First-principles data

Calculations on Ra3Ge2Si2Se [I4cm] with r2SCAN+rVV10 yield a shear modulus G of 22 GPa and a Young's modulus of 54 GPa.
With r2SCAN meta-GGA, we obtain for LiAl2TaO6 (10-11) [#146] a γ_surf of 1.7 J/m².
With r2SCAN meta-GGA, we obtain for a (100) slab of silicon(IV) oxide (SiO2) [#122] a VBM depth below vacuum of 8.7 eV. Experiment gives SiO2 (amorphous) an ionisation energy of 9.4 eV.
Calculations on MnFe3GeTe2 [#194] with r2SCAN meta-GGA yield a V/N of 18 Å3/atom.